DFT results

crystal	symmetry	functional	incompressibility [GPa]
Ti3LiO4	P-31m, trigonal	r²SCAN	127